DFT results

Calculations on Ti substituting for Si at the (011) twin boundary in MnP-type NiSi (1.51 solute atoms per nm²) with r2SCAN + Landauer transport (remark: this method missed its lab check on pure metals' clean boundaries; the solute hardly binds there; the solute's site lies off the boundary plane; may not be converged) yield a specific resistance added to the clean boundary's of 0.060 fΩ m², a specific resistance of 1.90 fΩ m², a mean electron reflection probability of 51.7 % and a Landauer conductance per area of 0.2719 ×10¹⁵ S/m². With r2SCAN + Landauer transport, we obtain for Ru impurity at the bcc W Σ9 (114)[1-10] symmetric tilt GB (substitutional at W site, 1.17 solute atoms/nm²) (remark: this method missed its lab check on pure metals' clean boundaries; may not be converged) a specific resistance added to the clean boundary's of 0.050 fΩ m², a specific resistance of 1.37 fΩ m², a mean electron reflection probability of 54.4 % and a Landauer conductance per area of 0.3967 ×10¹⁵ S/m². With PBEsol + Landauer transport, we obtain for B at the (20-21)[1-210] symmetric tilt grain boundary in hcp Ru (interstitial, 1.39 solute atoms per nm²) (remark: the same calculation in r2SCAN missed its lab check on pure metals' clean boundaries; may not be converged) a specific resistance added to the clean boundary's of -0.020 fΩ m², a specific resistance of 0.452 fΩ m², a mean electron reflection probability of 40.3 % and a Landauer conductance per area of 0.8915 ×10¹⁵ S/m². With PBEsol + Landauer transport, we obtain for Al substitutionals on Si sites at the (101) TB in C54 TiSi<sub>2</sub> (1.24 solute atoms per nm², with a the shortest axis and c the longest) (remark: the same calculation in r2SCAN missed its lab check on pure metals' clean boundaries; may not be converged) a specific resistance added to the clean boundary's of -0.004 fΩ m², a specific resistance of 0.966 fΩ m², a mean electron reflection probability of 38.3 % and a Landauer conductance per area of 0.3965 ×10¹⁵ S/m². With PBEsol + Landauer transport, we obtain for the fcc Cu Σ3(111)[1-10] symmetric tilt GB (coherent twin) with Ni solute (substitutional at Cu site, 1.51 solute atoms/nm²) (remark: the same calculation in r2SCAN missed its lab check on pure metals' clean boundaries; the solute hardly binds there; the solute's site lies off the boundary plane; may not be converged) a specific resistance added to the clean boundary's of 0.0386 fΩ m², a specific resistance of 0.0653 fΩ m², a mean electron reflection probability of 6.78 % and a Landauer conductance per area of 1.039 ×10¹⁵ S/m². With r2SCAN + Landauer transport, we obtain for Sn at the Σ9 (114)[1-10] symmetric tilt grain boundary in fcc Ir (substitutional at Ir site, 3.19 solute atoms/nm²) (remark: this method missed its lab check on pure metals' clean boundaries; a lower structure may exist; may not be converged) a specific resistance added to the clean boundary's of 0.060 fΩ m², a specific resistance of 0.610 fΩ m², a mean electron reflection probability of 55.6 % and a Landauer conductance per area of 0.9105 ×10¹⁵ S/m². With PBEsol + Landauer transport, we obtain for Mg impurity at the bcc Mo Σ9 (221)[1-10] symmetric tilt GB (substitutional at Mo site, 1.12 solute atoms/nm²) (remark: the same calculation in r2SCAN missed its lab check on pure metals' clean boundaries; may not be converged) a specific resistance added to the clean boundary's of 0.015 fΩ m², a specific resistance of 0.861 fΩ m², a mean electron reflection probability of 51.6 % and a Landauer conductance per area of 0.5995 ×10¹⁵ S/m². Calculations on Sn substituting for Al at the Σ5 (310)[001] symmetric tilt grain boundary in θ-CuAl2 (1.1 at/nm² of solute) with PBEsol + Landauer transport (remark: the same calculation in r2SCAN missed its lab check on pure metals' clean boundaries; may include another fault beside the boundary; may not be converged) yield a specific resistance added to the clean boundary's of 0.030 fΩ m², a specific resistance of 0.478 fΩ m², a mean electron reflection probability of 31.4 % and a Landauer conductance per area of 0.6565 ×10¹⁵ S/m². Calculations on Cu at the Σ11 (113)[1-10] symmetric tilt grain boundary in fcc Al (substituting for Al, 7.56 solute atoms per nm²) with PBEsol + Landauer transport (remark: the same calculation in r2SCAN missed its lab check on pure metals' clean boundaries; the solute changed the boundary's structure; may not be converged) yield a specific resistance added to the clean boundary's of 0.146 fΩ m², a specific resistance of 0.435 fΩ m², a mean electron reflection probability of 39.8 % and a Landauer conductance per area of 0.9128 ×10¹⁵ S/m². With PBEsol + Landauer transport, we obtain for Ni substituting for Al at the Σ3 (112)[1-10] symmetric tilt grain boundary in L12 Al3Sc (1.22 solute atoms per nm²) (remark: the same calculation in r2SCAN missed its lab check on pure metals' clean boundaries; may not be converged) a specific resistance added to the clean boundary's of 0.32 fΩ m², a specific resistance of 2.05 fΩ m², a mean electron reflection probability of 53.6 % and a Landauer conductance per area of 0.2616 ×10¹⁵ S/m². Calculations on a CsCl-type RuAl bicrystal with Mn-for-Ru substitution at its Σ5 (210)[001] symmetric tilt boundary (2.51 at/nm² of solute) with PBEsol + Landauer transport (remark: the same calculation in r2SCAN missed its lab check on pure metals' clean boundaries; what a magnetic solute adds depends strongly on the functional; may not be converged) yield a specific resistance added to the clean boundary's of 0.33 fΩ m², a specific resistance of 2.03 fΩ m², a mean electron reflection probability of 73.1 % and a Landauer conductance per area of 0.3607 ×10¹⁵ S/m². Calculations on Mg at the Σ5 (001) twist grain boundary in fcc Rh (substituting for Rh, 2.77 solute atoms per nm²) with r2SCAN + Landauer transport (remark: this method missed its lab check on pure metals' clean boundaries; may not be converged) yield a specific resistance added to the clean boundary's of 0.133 fΩ m², a specific resistance of 0.531 fΩ m², a mean electron reflection probability of 55.8 % and a Landauer conductance per area of 1.052 ×10¹⁵ S/m². Calculations on phosphorus substituting for Si at the Σ3 (112)[1-10] symmetric tilt grain boundary in fluorite CoSi<sub>2</sub> (2.89 at/nm² of solute) with PBEsol + Landauer transport (remark: the same calculation in r2SCAN missed its lab check on pure metals' clean boundaries; the solute hardly binds there; the solute's site lies off the boundary plane; may not be converged) yield a specific resistance added to the clean boundary's of 0.19 fΩ m², a specific resistance of 1.79 fΩ m², a mean electron reflection probability of 59.5 % and a Landauer conductance per area of 0.3314 ×10¹⁵ S/m². With PBEsol + Landauer transport, we obtain for Ru on the Ni site at the Σ3 (111)[1-10] symmetric tilt grain boundary of CsCl-type NiAl (1.76 at/nm² of solute) (remark: the same calculation in r2SCAN missed its lab check on pure metals' clean boundaries; may not be converged) a specific resistance added to the clean boundary's of 0.108 fΩ m², a specific resistance of 0.787 fΩ m², a mean electron reflection probability of 46.1 % and a Landauer conductance per area of 0.5851 ×10¹⁵ S/m².